Simulation summary

## FeRh₄ (I4/m, #87)
HISS results
remark: not the ground state
density of electronic states g(E) within roughly 0.4 eV on either side of the Fermi level: 0.462 states/eV per atom
spin polarisation of the electronic states near the Fermi level: -61.85 %
largest local spin magnetic moment μ_spin: 3.596 μB

## Sc6ZnHg2Al3 (Cmmm)
r²SCAN results
density of electronic states g(E) within roughly 0.4 eV on either side of the Fermi level: 0.624 states/eV per atom
maximum phonon frequency at Γ (simulation cell): 300.4 1/cm
energy relative to the composition-weighted average of Sc₂ZnAl and Sc₂HgAl in their P4/mmm forms: 5.639 meV per atom